First-principles data

Y6C3Se2S [C2/m, no. 12], +1% biaxial strain in the (001) plane / PET-MAD-S 1.6 (machine-learned potential) / volume per atom: 20 Å³ per atom
WAlSe2S2 [Cmmm, no. 65] / hybrid DFT (HSE06) / electronic density of states near the Fermi level (within about 0.4 eV): 0.444 states/eV per atom / maximum phonon frequency at Γ (simulation cell): 434.0 cm-1